adsorbed gold cluster of 2 atoms on single-layer WS₂, lowest-energy 3D or upright configuration
functional: r2SCAN+rVV10
min. d(Au–Au), intracluster: 2.48 Å
closest contact with a surface S atom: 2.26 Å
net Bader charge of the cluster: -0.12 e
total Hirshfeld spin moment of the cluster: 0.0 μB
adhesion energy relative to the free cluster frozen in its supported geometry (positive = bound): 1.48 eV

6-atom Au cluster on clean W₂N(001) in the tetragonal β-Mo₂N structure type, most stable flat-lying geometry
functional: GGA-PBEsol
remark: the surface is metastable, as it has a lower form; the flat form isn't level
min. d(Au–Au), intracluster: 2.62 Å
closest contact with a surface W atom: 2.68 Å
net Bader charge of the cluster: -2.61 e
total Hirshfeld spin moment of the cluster: 0.0 μB
adhesion energy relative to the free cluster frozen in its supported geometry (positive = bound): 15.30 eV

5-atom Au cluster on bare distorted cubic TaN(100), most stable flat-lying geometry
functional: GGA-PBEsol
remark: the thin slab's layers came apart, and that gain counts as binding; a soft, vacancy-free slab, unlike the real crystal
min. d(Au–Au), intracluster: 2.83 Å
closest contact with a surface Ta atom: 2.61 Å
net Bader charge of the cluster: -2.21 e
total Hirshfeld spin moment of the cluster: 0.0 μB
adhesion energy relative to the free cluster frozen in its supported geometry (positive = bound): 8.71 eV

Au_5 adsorbed on a 2D h-BN monolayer, lowest-energy 3D or upright configuration
functional: r2SCAN+rVV10
min. d(Au–Au), intracluster: 2.59 Å
closest contact with a surface N atom: 2.54 Å
net Bader charge of the cluster: -0.08 e
total Hirshfeld spin moment of the cluster: 0.8 μB
adhesion energy relative to the free cluster frozen in its supported geometry (positive = bound): 1.00 eV

Au_5 cluster adsorbed on Al(111), most stable flat-lying geometry
functional: r2SCAN+rVV10
min. d(Au–Au), intracluster: 2.82 Å
closest contact with a surface Al atom: 2.49 Å
total Hirshfeld spin moment of the cluster: 0.0 μB
adhesion energy relative to the free cluster frozen in its supported geometry (positive = bound): 10.85 eV

a 4-atom Au cluster on bare monoclinic HfO2(-111), lowest flat-lying form
functional: r2SCAN+rVV10
remark: the flat form isn't level
min. d(Au–Au), intracluster: 2.49 Å
closest contact with a surface O atom: 2.07 Å
net Bader charge of the cluster: -0.22 e
total Hirshfeld spin moment of the cluster: 0.0 μB
adhesion energy relative to the free cluster frozen in its supported geometry (positive = bound): 4.01 eV